Computed values

clean β-Si3N4 (0001) surface after reconstruction, one impact of a neutral 25 eV Ne atom, normal impact, 0.1 Å off the highest Si site, straight-line path 0.10 Å from an Si 0.6 Å beneath the top and 1.66 Å from an N at the top, slab temperature 0 K, depth zero at the host's top atom, positive beneath and negative above it by r²SCAN molecular dynamics (remark: one trajectory, not a mean) -> projectile kinetic energy at 0.8 fs 25.02 eV, projectile kinetic energy at 5 fs 24.89 eV, projectile kinetic energy at 9.3 fs 23.89 eV, projectile kinetic energy at 13.5 fs 18.09 eV, projectile kinetic energy at 17.2 fs 3.55 eV, projectile kinetic energy at 25.2 fs 3.11 eV
clean (-111) surface of monoclinic HfO2, one impact of a neutral 25 eV Ar atom, tilted 75° from normal incidence, impact parameter 1.67 Å relative to Hf 0.9 Å under the top and 1.94 Å relative to O 0.4 Å under the top, 0 K, depth referenced to the highest host atom (negative above) by r²SCAN molecular dynamics (remark: the total energy wasn't well conserved; one trajectory, not a mean) -> projectile kinetic energy at 36.6 fs 25.01 eV, projectile kinetic energy at 42.6 fs 25.06 eV, projectile kinetic energy at 78.1 fs 23.48 eV, projectile kinetic energy at 85.5 fs 21.28 eV, projectile kinetic energy at 103.1 fs 22.72 eV, projectile kinetic energy at 133.8 fs 23.43 eV
Mo(110) with 0.5 ML O in threefold hollows, (2×1), one impact of a neutral 25 eV Ar atom, incident along the surface normal, impact point 0.1 Å from the centre of the widest gap among the topmost atoms, path 1.57 Å from Mo at 0.1 Å below the top and 1.60 Å from Mo at 0.1 Å below the top, substrate at 0 K, depths relative to the highest host atom, positive downward by r²SCAN molecular dynamics (remark: one trajectory, not a mean) -> projectile kinetic energy at 1.2 fs 25.03 eV, projectile kinetic energy at 7.1 fs 24.96 eV, projectile kinetic energy at 13 fs 24.56 eV, projectile kinetic energy at 19.1 fs 23.03 eV, projectile kinetic energy at 25.4 fs 18.22 eV, projectile kinetic energy at 31.5 fs 9.59 eV
freestanding graphene, one impact of a neutral 25 eV Cl atom, projectile launched perpendicular to the surface, aimed to miss one top-layer carbon atom by 1.10 Å and another by 1.11 Å, 0 K target, depths taken from the highest host atom, negative above it by r²SCAN molecular dynamics (remark: one trajectory, not a mean) -> projectile kinetic energy at 0.8 fs 26.13 eV, projectile kinetic energy at 6 fs 26.01 eV, projectile kinetic energy at 11.3 fs 24.23 eV, projectile kinetic energy at 17.7 fs 16.42 eV, projectile kinetic energy at 23.3 fs 7.31 eV, projectile kinetic energy at 26.9 fs 3.22 eV
WSe2 monolayer, one impact of a neutral 25 eV H atom, normal incidence (polar angle 0°), impact parameter 0.1 Å to the highest W atom and 1.84 Å and 1.87 Å to two top-layer Se atoms, slab temperature 0 K, depths below the host's topmost atom, negative above by r²SCAN molecular dynamics (remark: one trajectory, not a mean) -> projectile kinetic energy at 0.1 fs 25.07 eV, projectile kinetic energy at 1 fs 25.08 eV, projectile kinetic energy at 1.9 fs 24.92 eV, projectile kinetic energy at 2.9 fs 24.45 eV, projectile kinetic energy at 3.8 fs 24.47 eV, projectile kinetic energy at 4.7 fs 18.06 eV